According to RPBE//rev-vdW-DF2, the reaction Ru(EtCp)(dmpd)* → Ru(EtCp)* + dmpd* on Ru(10-15) precovered with 1.2 dmpd per nm² (1.69 nm² cell, dmpd: 2,4-dimethylpentadienyl) (remark: the clean surface was searched harder than the layer) has a TS energy shift, covered minus clean surface, gas-referenced of 3.49 eV.